Simulation summary

According to rev-vdW-DF2//r2SCAN+rVV10, the reaction O-H* + MoO2Br2 → O-MoOBr2(OH)* on TiN(111) ending in a complete oxygen layer at the would-be nitrogen sites, with every third O atom bonded to H (0.93 nm² cell) (remark: not checked against measurements) has a reaction energy before product desorption, relative to the separated reactants of -1.04 eV.
According to B2GP-PLYP-D3(BJ)//ωB97X-D3(BJ), the gas-phase dissociative electron attachment e⁻ + SiF3(NEtMe) → SiF3⁻ + NEtMe (remark: not checked against measurements) has a thermodynamic threshold (T = 0 K) of 2.18 eV.
According to PBEsol, Ge-doped anatase TiO2 (1 Ge replacing Ti per 8 f.u.) (stress-free) (remark: the same calculation in r2SCAN+rVV10 missed its lab check; these methods wrongly put other TiO2 phases below rutile) has an energy relative to rutile of -41.1 meV per formula unit.
According to detailed balance with unit sticking on optB88-vdW//rev-vdW-DF2, Al(Me-amd)(CH3)2 adsorbed on Rh(111) (Me-amd: N,N'-dimethylacetamidinate) (remark: the same calculation in rev-vdW-DF2 missed its lab check on binding energies; some starts fell apart, so it may be short-lived) has a log10(k_des/s⁻¹) at 200 °C of -4.4, a log10(k_des/s⁻¹) at 300 °C of 0.1 and a log10(k_des/s⁻¹) at 400 °C of 3.2.
According to RPBE on rescaled PBEsol geometries, the (2 1 -1) facet of WSi2 (C11b structure, unreconstructed, vicinal to (110), lowest-energy edge termination in PBEsol at midway chemical potentials, whose least coordinated atom is Si with 5 neighbours, stoichiometric) (remark: not checked against measurements) has a specific surface energy of 2.14 J/m2.
At the RPBE//rev-vdW-DF2 level, Hf(N(CH3)2)4(NH) adsorbed on Hf/N-terminated HfN(100) (remark: the same calculation in rev-vdW-DF2 missed its lab check; the program warned about an electronic state) shows a reaction energy to form it from solid hafnium and gaseous CH4, NH3 and H2 of 5.92 eV.
At the HSE06 on r2SCAN+rVV10 geometries level, LaAlO3 perovskite ((110) film at +2% biaxial strain, space group C2/c) (remark: not checked against measurements) shows a computed electronic band gap of 5.10 eV.
According to r2SCAN-D4//ωB97X-D3(BJ), gaseous Cu(acac)(SMe2) (name: (acetylacetonato)(dimethyl sulfide)copper) (remark: not checked against measurements; the double hybrid and the other functionals disagree) has a vertical IP of 6.83 eV and a first adiabatic ionization energy of 6.39 eV.